Simulation summary

C1 Pt1 Y2 [R-3m, #166] by r2SCAN meta-GGA -> net spin moment 0.00 μ_B/atom
Bi1 Na1 Tl2 [F-43m, #216] by r2SCAN meta-GGA -> theoretical energy band gap 0.00 eV
cubic perovskite CsAuBr3 by r2SCAN meta-GGA -> net spin moment 0.00 μ_B/atom
Br2 Mn3 Se2 [Imma, #74] by r2SCAN+rVV10 -> ΔEf -0.97 eV/atom
LuAlCO [P63mc] by r2SCAN meta-GGA -> volume per atom 12.7 Å³/atom
GdFeB2 [Pnma] by r2SCAN meta-GGA -> D_calc 8.23 g/cm³, cohesive energy Ec 5.64 eV/atom, electronic DOS g(EF) 0.15 per eV per atom
Cl4 K1 Tl3 [P4/mmm, #123] by r2SCAN+rVV10 -> net spin moment 0.00 μ_B/atom
scandium(III) selenide (Sc2Se3) [Fddd, #70] by r2SCAN meta-GGA -> shear elastic modulus 35 GPa, elastic modulus 87 GPa
Co2 Cs2 O5 [P63, #173], transition: Curie by r2SCAN+U fit to orders, Monte Carlo -> Curie temperature from energy mapping 685 K
niobium nitride (NbN) [F-43m, #216] by r2SCAN meta-GGA -> net spin moment 0.00 μ_B/atom
Cr2 H9 N3 [R3m, #160] by r2SCAN+rVV10 -> net spin moment 0.00 μ_B/atom
Ca1 F6 Mn1 [R-3, #148] by r2SCAN+U -> relative volume change on filling with lithium 6.2 %, average lithium insertion voltage 4.26 V, mean binding energy of lithium atoms occupying interstitial voids 4.26 eV/atom, lithium uptake in atoms per formula unit 1, energy above the convex hull of competing phases when fully loaded with lithium 53 meV/atom